{"compound": "gallium on the hafnium site near the interface of a-HfO2 on a-InGaZn4O7", "system": "2.1 Å into the amorphous HfO2 from interface 2, at a site bonded to 8 O", "method": "DFT (r2SCAN)", "remark": "one site in one model; shallow levels aren't counted", "stable charge with the Fermi level at the VBM of amorphous InGaZn4O7 [e]": 2, "stable charge with the Fermi level at the CBM of amorphous InGaZn4O7 [e]": -1}
{"compound": "carbon on the oxygen site near the interface of a-Al2O3 on a-InGaZn4O7", "system": "6.6 Å into the amorphous InGaZn4O7 from interface 1", "method": "HISS", "remark": "one site in one model; shallow levels aren't counted; a nearby site is lower; a lower state of another sort isn't counted; includes a wider rearrangement of the stack", "stable charge with the Fermi level at the VBM of amorphous InGaZn4O7 [e]": 6, "stable charge with the Fermi level at the CBM of amorphous InGaZn4O7 [e]": -2}